Calculations on BLiO8Si3 (space group P1, triclinic) with G0W0 with the Bethe-Salpeter equation (from r²SCAN) yield a lowest zero-momentum exciton energy EX (G0W0/BSE) of 8.46 eV and a calculated exciton binding energy Eb accounted for in the optical band gap of 0.62 eV. With G0W0 with the Bethe-Salpeter equation (from r²SCAN), we obtain for ClF3Ge2 (space group P213, cubic) a lowest zero-momentum exciton energy EX (G0W0/BSE) of 5.45 eV. With G0W0 with the Bethe-Salpeter equation (from r²SCAN), we obtain for Na2CdZrO4 (space group P2/c) a lowest zero-momentum exciton energy EX (G0W0/BSE) of 4.41 eV. With G0W0 with the Bethe-Salpeter equation (from r²SCAN), we obtain for LiMgO4V (space group Cmcm, orthorhombic) a lowest zero-momentum exciton energy EX (G0W0/BSE) of 4.11 eV and a calculated exciton binding energy Eb accounted for in the optical band gap of 2.07 eV. Calculations on BeC2CaO6 (space group C2221, orthorhombic) with G0W0 with the Bethe-Salpeter equation (from r²SCAN) yield a lowest zero-momentum exciton energy EX (G0W0/BSE) of 6.85 eV and a calculated exciton binding energy Eb accounted for in the optical band gap of 2.24 eV. With G0W0 with the Bethe-Salpeter equation (from r²SCAN), we obtain for Li3PO4 (trilithium phosphate) (space group I-42m, tetragonal) a lowest zero-momentum exciton energy EX (G0W0/BSE) of 8.91 eV and a calculated exciton binding energy Eb accounted for in the optical band gap of 1.54 eV. With G0W0 with the Bethe-Salpeter equation (from r²SCAN), we obtain for BFMgO2 (space group Pbca, orthorhombic) a lowest zero-momentum exciton energy EX (G0W0/BSE) of 10.09 eV and a calculated exciton binding energy Eb accounted for in the optical band gap of 0.95 eV. With G0W0 with the Bethe-Salpeter equation (from r²SCAN), we obtain for Ba3V2O8 (space group R-3m) a lowest zero-momentum exciton energy EX (G0W0/BSE) of 4.22 eV and a calculated exciton binding energy Eb accounted for in the optical band gap of 2.12 eV.